We ran DFT-PBEsol on Y2TiRh3 (space group P4/mmm) (in the Sc2TiRh3 lattice) and found that its electronic density of states near the Fermi level (within about 0.2 eV) is 0.688 states/eV per atom, its orientationally averaged unscreened plasma frequency is 4.556 eV, its in-plane Drude plasma frequency is 4.366 eV, its bare c-axis plasma frequency ω_p,c is 4.912 eV, its orientationally averaged ρλ figure of merit is 10.10 10⁻¹⁶ Ω m² and its ρλ figure of merit for basal-plane transport is 10.84 10⁻¹⁶ Ω m². We ran r2SCAN+SOC on Nb3Ru4Ag (space group I4/mmm) and found that its electronic density of states near the Fermi level (within about 0.2 eV) is 0.353 states/eV per atom. We ran DFT-PBEsol on hexagonal WN (space group P-6m2) (under +1.5% shear between [0001] and [1-100]) and found that its electronic density of states near the Fermi level (within about 0.2 eV) is 0.495 states/eV per atom, its mean magnitude of the group velocity on the Fermi surface is 7.286 10⁵ m/s, its strain energy is 0.864 meV/atom and its τ is 1.858 GPa. We ran LDA+U+SOC on WCl3 (space group R-3c) (remark: doubtful: a missing or small moment may come from starting with too little spin, or none) and found that its electronic density of states near the Fermi level (within about 0.2 eV) is 0.743 states/eV per atom. When Sn3Ge2C (space group I-4m2) (uniaxial [001] strain of +2%, laterally clamped) is calculated with optB88-vdW, the electronic density of states near the Fermi level (within about 0.2 eV) is 0.142 states/eV per atom. We ran r2SCAN+SOC on Sc2HfTe4 (space group Cmmm) and found that its electronic density of states near the Fermi level (within about 0.2 eV) is 0.599 states/eV per atom. We ran DFT-r2SCAN on HfTaInAl (space group P4mm) and found that its electronic density of states near the Fermi level (within about 0.2 eV) is 0.426 states/eV per atom, its orientationally averaged unscreened plasma frequency is 4.352 eV, its in-plane Drude plasma frequency is 4.673 eV, its orientationally averaged ρλ figure of merit is 16.18 10⁻¹⁶ Ω m² and its ρλ figure of merit for basal-plane transport is 13.77 10⁻¹⁶ Ω m². We ran r2SCAN+SOC on W2GeC (space group P63/mmc) (on the lattice of Nb2GeC) and found that its electronic density of states near the Fermi level (within about 0.2 eV) is 0.527 states/eV per atom. We ran DFT (LDA) on KRhF6 (space group R-3) (under an applied pressure of 15 GPa) and found that its electronic density of states near the Fermi level (within about 0.2 eV) is 0.636 states/eV per atom, its spin polarization near E_F is -94.11 % and its highest spin moment of any atom is 1.067 μ_B. We ran HISS on TiIn3 (space group I4/mmm) and found that its electronic density of states near the Fermi level (within about 0.2 eV) is 0.319 states/eV per atom, its mean magnitude of the group velocity on the Fermi surface is 7.023 10⁵ m/s, its polycrystalline shear modulus in the Voigt-Reuss-Hill approximation is 47.45 GPa, its modulus of elasticity (Hill average) is 120.8 GPa, its second-order elastic constant C11 is 148.2 GPa and its second-order elastic constant C12 is 88.36 GPa. We ran TPSS on rock-salt ScS (space group Fm-3m) (+3.6% uniaxial strain along [110]) and found that its electronic density of states near the Fermi level (within about 0.2 eV) is 0.516 states/eV per atom and its mean magnitude of the group velocity on the Fermi surface is 7.228 10⁵ m/s. When AlSe (space group P63/mmc) is calculated with r2SCAN+D3(BJ), the electronic density of states near the Fermi level (within about 0.2 eV) is 0.309 states/eV per atom, the mean magnitude of the group velocity on the Fermi surface is 7.851 10⁵ m/s and the energy per atom referenced to the R3m structure is 406.7 meV/atom. We ran MS1 on CaZr2Ag2 (space group I4/mmm) and found that its electronic density of states near the Fermi level (within about 0.2 eV) is 1.109 states/eV per atom. When SnSi3 (space group P-3m1) (in the GeSi3 lattice) is calculated with DFT (LDA), the electronic density of states near the Fermi level (within about 0.2 eV) is 0.110 states/eV per atom. We ran DFT (LDA) on Zr4CdAg (space group P4/mmm) and found that its electronic density of states near the Fermi level (within about 0.2 eV) is 0.970 states/eV per atom. When In7Sn2 (space group P-31m) (ε_biax = -0.8% in the (11-20) plane) is calculated with r2SCAN+SOC (remark: doubtful), the electronic density of states near the Fermi level (within about 0.2 eV) is 0.442 states/eV per atom. When Ru4NiAu (space group P4/mmm) is calculated with DFT (LDA), the electronic density of states near the Fermi level (within about 0.2 eV) is 1.211 states/eV per atom and the highest spin moment of any atom is 0.000 μ_B. We ran DFT-r2SCAN on CuCd (space group Pnma) (remark: doubtful) and found that its electronic density of states near the Fermi level (within about 0.2 eV) is 0.269 states/eV per atom. We ran optPBE-vdW on LaGa6 (space group P4/mmm) and found that its electronic density of states near the Fermi level (within about 0.2 eV) is 0.246 states/eV per atom. We ran r2SCAN+SOC on NbVC (space group Cmmm) and found that its electronic density of states near the Fermi level (within about 0.2 eV) is 0.594 states/eV per atom. When CaGaSi (space group Pmmm) (in the SrGaSi lattice) is calculated with DFT-PBEsol, the electronic density of states near the Fermi level (within about 0.2 eV) is 0.390 states/eV per atom, the orientationally averaged unscreened plasma frequency is 4.142 eV and the orientationally averaged ρλ figure of merit is 18.64 10⁻¹⁶ Ω m². When MoPt2-type WPt2 (ε_biax = +3% in the (001) plane) is calculated with PBEsol+SOC, the electronic density of states near the Fermi level (within about 0.2 eV) is 0.582 states/eV per atom and the mean magnitude of the group velocity on the Fermi surface is 5.029 10⁵ m/s. When TiNb2Cr (space group P4/mmm) is calculated with DFT-r2SCAN, the electronic density of states near the Fermi level (within about 0.2 eV) is 1.379 states/eV per atom and the mean magnitude of the group velocity on the Fermi surface is 3.531 10⁵ m/s. When TiAg2 (space group Cmcm) is calculated with AM05 (remark: not the ground state), the electronic density of states near the Fermi level (within about 0.2 eV) is 0.613 states/eV per atom, the spin polarization near E_F is 8.31 % and the highest spin moment of any atom is 0.453 μ_B.